Fe3Pt (Pm-3n); DFT (r2SCAN); lattice constant a: 4.724 Å
MoO4Zr (Cmmm); DFT (LDA); density of states within about 0.2 eV of the Fermi level: 0.372 states/eV per atom; spin polarisation near the Fermi level: 90.51 %; largest spin moment on one atom: 1.901 μB
Pt2AuCu (P63/mmc); PET-MAD-S 1.6 (machine-learned potential) (remark: without LO-TO splitting); highest zone-center phonon frequency: 245 cm⁻¹
LaN2 (Fm-3m), (110) surface, 4.1 Å film; DFT (r2SCAN); surface energy: -1.90 J/m²
V2CoPd (P4/mmm); r²SCAN+SOC; density of states within about 0.4 eV of the Fermi level: 0.989 states/eV per atom
Au9Ca3Sn2 (0 0 1) (C2/m), d_slab = 13.4 Å; r²SCAN+SOC (remark: doubtful); density of states within about 0.2 eV of the Fermi level: 0.378 states/eV per atom
magnesium orthosilicate (P-3m1), Rh substitutional on Mg (site 1 of 2), 1 of 12 replaced; MS2 (remark: doubtful: it includes the strain energy of another functional's geometry); substitution energy: 6.26 eV
anatase titanium dioxide (I4_1/amd), Bi substitutional on Ti, 1 of 10 replaced; optB86b-vdW; net spin moment of the cell: 0.976 μB; largest spin moment on one atom: 0.157 μB
Ca2Ge2NiRh (P-4m2), neutral Ca-site vacancy, 24-atom supercell, elemental reference states; DFT-PBEsol; formation energy: 2.24 eV
InIr (1 0 0) (C2/m), d_slab = 12.0 Å; hybrid DFT (HSE06) (remark: doubtful: it includes the strain energy of another functional's geometry); surface energy: 1.62 J/m²
MgSnTi2 (P4/mmm); DFT (r2SCAN); formation energy: -0.20 eV per atom
AgBa4Mg3 (1 1 0) (P4/mmm), d_slab = 5.9 Å; DFT-PBEsol; work function: 2.34 eV
Ga3GeLa3 (0 1 0) (Imm2), d_slab = 6.6 Å; hybrid DFT (HSE06); computed band gap: 0.00 eV
CsLiMnTe2 (I-4m2), neutral interstitial Li, 45-atom supercell, elemental reference states; DFT (r2SCAN) (remark: not the ground state); formation energy: 0.54 eV
Ag2CsHfRbSe4 (P2), neutral Ag-site vacancy (site 1 of 2), 36-atom supercell, elemental reference states; hybrid DFT (HSE06) (remark: doubtful: it includes the strain energy of another functional's geometry); formation energy: 1.85 eV
ordered MgSe0.5S2.5 (C2/c); revTPSS; density of states within about 0.4 eV of the Fermi level: 0.378 states/eV per atom